Computed values

Crystal; Space group; System; Theory; Result; experiment
Be6CN3; R-3; -; DFT-r2SCAN; magnetic moment 0.00 Bohr magnetons per atom; -
H4MnN2; C2/c; -; r2SCAN+rVV10; "mass density 2.32 g cm⁻³; cohesive energy 3.58 eV per atom"; -
Ga7Li3; R-3m; -; DFT-r2SCAN; K_0 48 GPa; -
BaCuFeSe3; C222_1; -; DFT-r2SCAN; formation energy -1.07 eV per atom; -
CoO; P6_3/mmc; -; r2SCAN+U; "mass density 6.41 g cm⁻³; energy above the lowest-energy combination of other phases 57 meV/atom"; CoO (Fm-3m): density 6.47 g/cm³ (slightly cobalt-deficient Co1-xO)
SbTc; P6_3/mmc; -; DFT-r2SCAN; "mass density 9.12 g cm⁻³; cohesive energy 4.31 eV per atom; total density of states (TDOS) at E_F 0.65 per eV per atom"; -
Li4Mo5O10; C2/m; -; r2SCAN+U; formation energy -2.01 eV per atom; -
Co4Se3S5; R3; transition: Curie; PBE force theorem, mean field; mean-field T_C from force-theorem exchange parameters 360 K; -
Cs9F24Mn5; P4/mmm; transition: Curie; r2SCAN+U fit to orders, Monte Carlo; T_C (energy-mapping method) 47 K; -
Ba5PdInPb; Fmmm; -; DFT-r2SCAN; "mass density 5.57 g cm⁻³; energy above the lowest-energy combination of other phases 32 meV/atom; cohesive energy 3.00 eV per atom; total density of states (TDOS) at E_F 0.68 per eV per atom"; -
BiCaLi; P-62m; -; DFT-r2SCAN; average electron effective mass 0.24 m_e; -
B4IrTa4; C2/m; -; DFT-PBE; formation energy -0.75 eV per atom; -
CrNi6Si; P4/mmm; no spin; DFT-r2SCAN; volume 10.5 A^3/atom; -
LaS3Sb3U2; P4/nmm; -; DFT-r2SCAN; volume 25.4 A^3/atom; -
KClO4; I41/a; -; DFT-HSE06; theoretical VBM–CBM gap 7.52 eV; KClO4 (Pnma): band gap 6.0 eV (approximate value)
NpTe2; Immm; -; DFT-r2SCAN; magnetic moment 0.00 Bohr magnetons per atom; -
Ba2Nb3O10Rb; P4/mmm; -; evGW0; theoretical VBM–CBM gap 3.37 eV; -
Li2ThRe2O7; I4/mmm; -; DFT-r2SCAN; "mass density 8.53 g cm⁻³; energy above the lowest-energy combination of other phases 259 meV/atom; cohesive energy 5.85 eV per atom"; -
PbSc2Se4; R-3m; -; DFT-HSE06; theoretical VBM–CBM gap 1.52 eV; -
Be2Cl3H; C2; -; r2SCAN+rVV10; theoretical VBM–CBM gap 6.60 eV; -
Cu3Ir4O12; Im-3; double counting: fixed, kelvin: 600; PBEsol+DMFT at 600 K with a fixed double counting; magnetic-ion contribution to the states at the poorer edge of the DMFT gap (0 if there is no gap or a wide band sets it) 0.0 %; -
Ag2PdBr4; P21/c; -; TASK; theoretical difference between the minimum direct gap and the fundamental gap with the TASK functional 0.03 eV; -
Ba2HfZrO6; P4/mmm; -; DFT-r2SCAN; formation energy -3.62 eV per atom; -
Ag2CO3; P21/m; -; r2SCAN+D4; magnetic moment 0.00 Bohr magnetons per atom; -